Calculated properties

crystal & system & theory & remark & result \\
\hline
near-interface O interstitial in the o-HfO$_2$(100)/a-SiO$_2$ stack & 1.2 Å into the amorphous SiO2 from interface 1, bonded to 2 O at charge +2, bonded to 1 Hf + 1 Si at charge -2 & HSE06 & one site in one model; the defect moves or rebonds away from this site; its depth differs with its charge & net spin moment (charge state +1) 1 μB; length of the O atom's shortest bond, to O (charge state +1) 1.322 Å; intrinsic atomic orbital (IAO) charge of the O atom (charge state +1) -0.16 e; largest Hirshfeld spin of one atom, on O (charge state +1) 0.69 μB \\
interstitial H near the interface of amorphous La2O3 on amorphous HfO2 & 5.2 Å into the amorphous HfO2 from interface 1, bonded to 1 O at charge +1, bonded to 3 Hf at charge -1 & HSE06 & one site in one model & net spin moment (charge state +1) 0.00 μB; length of the H atom's shortest bond, to O (charge state +1) 0.966 Å; intrinsic atomic orbital (IAO) charge of the H atom (charge state +1) 0.36 e \\